{"formula": "gas-phase reaction e + RuBr → Br⁺ + Ru + 2e", "xc": "B2GP-PLYP-D3(BJ)//ωB97X-D3(BJ)", "remark": "not checked against measurements; an atom's spin-orbit lowering may be too small", "minimum energy thermochemically required for the reaction at 0 K [eV]": 14.91}
{"formula": "the gas-phase dissociative electron attachment e⁻ + GaCl3(PMe3) → GaCl2(PMe3) + Cl⁻", "xc": "ωB97M-V//ωB97X-D3(BJ)", "remark": "not checked against measurements", "minimum energy thermochemically required for the reaction at 0 K [eV]": 0.90}
{"formula": "gas-phase dissociative ionization e⁻ + BCl2(Me-amd) → BCl(Me-amd)⁺ + Cl + 2 e⁻", "case": "Me-amd: N,N'-dimethylacetamidinato", "xc": "ωB97M-V//ωB97X-D3(BJ)", "remark": "not checked against measurements", "minimum energy thermochemically required for the reaction at 0 K [eV]": 9.84}
{"formula": "gas-phase dissociative ionization e⁻ + ZrCl4(NCMe) → ZrCl3(NCMe) + Cl⁺ + 2 e⁻", "case": "NCMe: acetonitrile", "xc": "r2SCAN-D4//ωB97X-D3(BJ)", "remark": "not checked against measurements", "minimum energy thermochemically required for the reaction at 0 K [eV]": 17.68}